Simulation summary

orthorhombic BWO (Bi2WO6) (#41), (011) slab, top layer O, then Bi, O and O and, on the other side, top layer O, then Bi by r2SCAN → averaged surface energy E_surf 0.67 J/m^2, isotropic part of the mean tensile surface stress 0.0 N/m
fluorite-type holmium dihydride(100) surface, top layer Ho, then 2 H and, on the other side, top layer 2 H, then Ho by r2SCAN → averaged surface energy E_surf 1.95 J/m^2, isotropic part of the mean tensile surface stress 0.0 N/m
monoclinic Fe4Mn8Y(20-1) surface (#8), top layer 2 Mn, then Mn and, on the other side, top layer YFe2, then 2 Mn, Mn and Mn by r2SCAN → averaged surface energy E_surf 1.91 J/m^2, isotropic part of the mean tensile surface stress 1.2 N/m
hexagonal Co3SiTi2(0001) surface (#194), top layer Ti, then Si and, on the other side, top layer 3 Co, then Ti by r2SCAN → averaged surface energy E_surf 2.39 J/m^2, isotropic part of the mean tensile surface stress 2.2 N/m
KAlSiO4 (P31c), (11-20) surface, ending in O over O and KAlSiO and, on the other side, ending in O over KAlSiO by r2SCAN → averaged surface energy E_surf 1.50 J/m^2, height of occupied surface states above the valence-band maximum (VBM) 1.76 eV, empty surface state depth below E_C 0.32 eV, isotropic part of the mean tensile surface stress 0.8 N/m
tetragonal B2Fe5Si(001) surface (#140), top layer Si, then 2 Fe and, on the other side, top layer 2 Fe, then FeB2 by r2SCAN → averaged surface energy E_surf 2.40 J/m^2, isotropic part of the mean tensile surface stress 2.2 N/m
Ti2GeSi3 (Pmmn), (001) surface, ending in Si over Ti and, on the other side, ending in Ge over Ti by r2SCAN → averaged surface energy E_surf 1.44 J/m^2, isotropic part of the mean tensile surface stress 2.0 N/m
tetragonal B18Ba2La(100) surface (#123), top layer Ba2La, then 3 B and, on the other side, top layer 3 B, then 12 B by r2SCAN → averaged surface energy E_surf 2.36 J/m^2, isotropic part of the mean tensile surface stress -1.0 N/m
rhombohedral MnP2S6(0001) surface (#146), top layer 3 S, then P by r2SCAN+rVV10 → averaged surface energy E_surf 0.14 J/m^2, cleavage energy 17.9 meV/Å^2, isotropic part of the mean tensile surface stress 0.0 N/m
Y2Rh2CuSi3 (Amm2), (100) surface, ending in YRhSi2 over YRhCuSi and, on the other side, ending in YRhCuSi over YRhSi2 by r2SCAN → averaged surface energy E_surf 1.99 J/m^2, isotropic part of the mean tensile surface stress 1.2 N/m
tetragonal Ga3SnSr2Zn4(100) surface (#115), top layer SrZn2GaSn, then SrZn2Ga2 and, on the other side, top layer SrZn2Ga2, then SrZn2GaSn by r2SCAN → averaged surface energy E_surf 0.85 J/m^2, isotropic part of the mean tensile surface stress 1.4 N/m
tetragonal Be12Nb(101) surface (#139), top layer half a plane of Be, then Be and 4 Be and, on the other side, top layer half a plane of Be, then NbBe4 by r2SCAN → averaged surface energy E_surf 2.47 J/m^2, isotropic part of the mean tensile surface stress 1.5 N/m
cubic PaPt5(111) surface (#216), top layer 3 Pt, then Pt and, on the other side, top layer Pa, then Pt by r2SCAN → averaged surface energy E_surf 1.84 J/m^2, isotropic part of the mean tensile surface stress 1.9 N/m
hexagonal Ga4Ti5(10-11) surface (#193), top layer Ga, then Ti and TiGa and, on the other side, top layer Ti, then Ga and Ti by r2SCAN → averaged surface energy E_surf 1.86 J/m^2, isotropic part of the mean tensile surface stress 1.6 N/m
hexagonal CaGeZn(0001) surface (#187), top layer Ca, then ZnGe and, on the other side, top layer ZnGe, then Ca, ZnGe and Ca by r2SCAN → averaged surface energy E_surf 1.16 J/m^2, isotropic part of the mean tensile surface stress -0.2 N/m
YRh2Ge2 (I4/mmm), (101) surface, ending in Y over Rh and, on the other side, ending in Rh over Ge by r2SCAN → averaged surface energy E_surf 1.69 J/m^2, isotropic part of the mean tensile surface stress 1.0 N/m
tetragonal Ca3MgSr4(101) surface (#123), top layer Sr, then Sr and, on the other side, top layer Ca, then Ca by r2SCAN → averaged surface energy E_surf 0.52 J/m^2, isotropic part of the mean tensile surface stress 0.2 N/m
Ba2V2O7 (P-1), (001) surface, ending in O over O and BaO2 and, on the other side, ending in O over BaO3 by r2SCAN → averaged surface energy E_surf 0.43 J/m^2, height of occupied surface states above the valence-band maximum (VBM) 0.25 eV, isotropic part of the mean tensile surface stress 0.3 N/m
pyrite-type iron diselenide(111) surface, top layer half a plane of Fe, then Se by r2SCAN → averaged surface energy E_surf 1.20 J/m^2, height of occupied surface states above the valence-band maximum (VBM) 0.49 eV, isotropic part of the mean tensile surface stress -0.9 N/m
trigonal Ge3SeTe2(10-10) surface (#156), top layer half a plane of GeTe, then GeTe and, on the other side, top layer half a plane of GeTe, then GeSe by r2SCAN+rVV10 → averaged surface energy E_surf 0.52 J/m^2, isotropic part of the mean tensile surface stress 0.4 N/m
Ba11In6O3 (I4/mcm), (110) surface, ending in half a plane of Ba over Ba6O4 and, on the other side, ending in half a plane of Ba over Ba4In4 by r2SCAN → averaged surface energy E_surf 0.53 J/m^2, isotropic part of the mean tensile surface stress 0.6 N/m
Mn6N (C2/m), (010) surface, ending in 2 Mn over 2 Mn and, on the other side, ending in Mn2N over 2 Mn by r2SCAN → averaged surface energy E_surf 1.69 J/m^2, isotropic part of the mean tensile surface stress 0.8 N/m
Ru2FeAl (Fm-3m), (111) surface, ending in Al over Ru and, on the other side, ending in Ru over Fe by r2SCAN → averaged surface energy E_surf 3.11 J/m^2, isotropic part of the mean tensile surface stress 1.7 N/m
monoclinic Cu2O4Y(11-1) surface (#15), top layer O, then YO and, on the other side, top layer O, then O and 3 Cu by r2SCAN → averaged surface energy E_surf 1.57 J/m^2, isotropic part of the mean tensile surface stress 0.9 N/m
tetragonal AlGaMn(100) surface (#131), top layer Mn2GaAl, then GaAl and, on the other side, top layer GaAl, then Mn2GaAl by r2SCAN → averaged surface energy E_surf 1.43 J/m^2, isotropic part of the mean tensile surface stress -0.3 N/m
AuInCr4S8 (F-43m), (111) surface, ending in half a plane of Cr over Au and, on the other side, ending in half a plane of Cr over In by r2SCAN → averaged surface energy E_surf 0.87 J/m^2, isotropic part of the mean tensile surface stress -0.6 N/m
monoclinic Ba3F8(100) surface (#8), top layer 2 F, then F and 2 F and, on the other side, top layer 2 F, then F and Ba by r2SCAN → averaged surface energy E_surf 0.28 J/m^2, isotropic part of the mean tensile surface stress 0.0 N/m
monoclinic Cu2GeSTe3Zn(110) surface (#8), top layer half a plane of Zn, then Te by r2SCAN+rVV10 → averaged surface energy E_surf 0.56 J/m^2, isotropic part of the mean tensile surface stress 0.1 N/m
NiTi4S8 (C2/m), (20-1) surface, ending in 4 S over Ti and, on the other side, ending in Ni over 4 S by r2SCAN → averaged surface energy E_surf 0.32 J/m^2, isotropic part of the mean tensile surface stress -0.6 N/m
cubic Ga12PdY4(110) surface (#229), top layer half a plane of Ga, then 2 Ga and Y2Ga2 and, on the other side, top layer half a plane of Ga, then Y2PdGa2 by r2SCAN → averaged surface energy E_surf 1.16 J/m^2, isotropic part of the mean tensile surface stress 1.0 N/m
orthorhombic ordered Mg0.75Cd0.25O(100) surface (#31), top layer O, then 2 Mg and, on the other side, top layer MgCdO2, then O by r2SCAN → averaged surface energy E_surf 1.37 J/m^2, height of occupied surface states above the valence-band maximum (VBM) 0.35 eV, isotropic part of the mean tensile surface stress -0.2 N/m
monoclinic Al14Ca11O32(110) surface (#5), top layer CaAlO2, then 2 O and, on the other side, top layer O, then O and Ca2Al by r2SCAN → averaged surface energy E_surf 1.33 J/m^2, isotropic part of the mean tensile surface stress 0.1 N/m